F substituting for one Ir atom at a depth of 2.3 Å in Al/Ir-terminated IrAl(110), F relaxes off the site by r2SCAN+rVV10 on rescaled rev-vdW-DF2 geometries (remark: the same calculation in rev-vdW-DF2 missed its lab check on pure metals) -> substitution energy (F taken from gaseous HF minus ½ H2, Ir returned to solid Ir) 2.40 eV, segregation energy (from the like site 4.4 Å deep, negative if this site is favored) -0.60 eV
NF₃ adsorbed on amorphous SiO₂ functionalized with Si-CH₃ groups at 4.1 per nm², coverage 0.69 per nm², reacted: split into CH3NF2 (with CH3 from the surface, unbound) and F (on Si), 1 F-N bond opened by HSE06-D3//r2SCAN+rVV10 (remark: not checked against measurements; one small patch, and a learned potential made the glass; other products may be lower) -> reactive adsorption energy from the gas (negative if exothermic) -3.37 eV
sublimation Y2(C5H4Me)4(OiPr)2(s) → Y2(C5H4Me)4(OiPr)2(g), molecular crystal, space group P21/c, 2 formula units per primitive cell by r2SCAN+rVV10//rev-vdW-DF2 (remark: the same calculation in rev-vdW-DF2 missed its lab check on differences between like compounds) -> static sublimation energy (no vibrations) 180.6 kJ/mol, sublimation enthalpy at 298 K (estimated as the static energy minus 2RT) 175.7 kJ/mol
amorphous In-Ga-Zn oxide (In:Ga:Zn = 5:1:6), Zn atom (bonded to 4 O at 1.90 to 2.01 Å) (the lower in coupling of 2 such), defect-free, quenched sample 4 by r2SCAN with semicore states (remark: such values missed their lab check; a learned potential made the glass; the sign means little, as η is near 1) -> quadrupole coupling C_Q of ⁶⁷Zn -21.0 MHz
pristine (100) facet of NiO, recoil ejection of O from the surface, kick along the outward normal to the O atom, which has 5 O-Ni bonds to the surface and is outermost, 1.38 nm² cell at 0 K, one trajectory after a recoil of 7.579 eV by r2SCAN molecular dynamics -> force pulling the O back (at 67.01 fs) 0.49 eV/Å, force pulling the O back (at 88.01 fs) 0.25 eV/Å
zinc-blende InP, phosphorus self-interstitial (Pᵢ), in its lowest form at each charge by DFT (r2SCAN) -> lowest principal value of the elastic dipole (positive if it expands the crystal) (charge 0) 5.7 eV, middle principal value of the elastic dipole (positive if it expands the crystal) (charge 0) 8.8 eV, highest principal value of the elastic dipole (positive if it expands the crystal) (charge 0) 15.7 eV
diamond cubic Si, carbon–gallium defect pair (Cᵢ–Ga_{Si}), net spin 1 μB at charge 0 and 0 μB at charge -1, in a metastable form at charge 0 by DD-r2SCAN -> transition level above valence band (0/-1) 0.67 eV, transition level below conduction band (0/-1) 0.48 eV
dissociation of adsorbed NH into adsorbed H and N on W(110) by RPBE//rev-vdW-DF2 -> activation barrier from the adsorbed reactant 1.24 eV